First-principles data

(010) Ba2HoInSe5 surface in Cmc2_1, orthorhombic, Se-terminated, with InSe beneath
functional: r2SCAN+rVV10
surface energy per unit area: 0.52 J/m^2